DD-r2SCANH gives PbCdO₂ (space group Pnma) (at 8 gigapascals) a calculated band gap Eg of 2.46 eV.